C8H8Br4 in P21/c, at 2 GPa / PET-OMat-S+D3(BJ) (machine-learned potential) (remark: without LO-TO splitting) / highest Γ-point phonon frequency 3056 1/cm
Nb2Co4Si3 in P-3m1 / DFT-r2SCAN (remark: doubtful: a missing or small moment may come from starting with too little spin, or none; without LO-TO splitting) / highest Γ-point phonon frequency 378 1/cm
Hf2NbGeO8 in Cmmm / MACE-MPA-0 (machine-learned potential) (remark: without LO-TO splitting) / highest Γ-point phonon frequency 695 1/cm
ordered Sc2In0.5Ga0.5C in R-3m / DFT-PBEsol (remark: without LO-TO splitting) / highest Γ-point phonon frequency 530 1/cm
HfTa2Zn3 in P4/mmm / DFT-PBEsol (remark: without LO-TO splitting) / highest Γ-point phonon frequency 219 1/cm
V3In in P63/mmc / DFT (LDA) (remark: without LO-TO splitting) / highest Γ-point phonon frequency 286 1/cm
KHI2 in R-3m / PET-OMat-S+D3(BJ) (machine-learned potential) (remark: without LO-TO splitting) / highest Γ-point phonon frequency 854 1/cm
C7H7Cl2CuN7 in P-1 / rVV10 (remark: without LO-TO splitting) / highest Γ-point phonon frequency 3102 1/cm